| Crystal | Space group | System | Theory | Remark | Result |
|---|---|---|---|---|---|
| Ca₃ZnF₈ | Cmmm, #65 | - | AM05 | doubtful | hole mass (harmonic mean over directions) 4.118 m_e |
| NaLiSb2Se4 | Pmm2 | +2% uniaxial strain along [001] | r2SCAN meta-GGA | - | lattice constant a 4.062 Å; lattice constant b 5.689 Å; lattice constant c 8.705 Å; density 4.865 g/cm³; mean distance to the nearest neighbour 2.757 Å; shortest distance from Li to its first shell of neighbours 2.654 Å |